VFeF6 [#148] (under biaxial strain of -1% in the (0001) plane) was studied in DFT-HSE06, where its magnetization M equals 0.38 Bohr magnetons per atom.
Within DFT-r2SCAN, Fe5Ge [#65] is found to have a magnetization M of 2.18 Bohr magnetons per atom.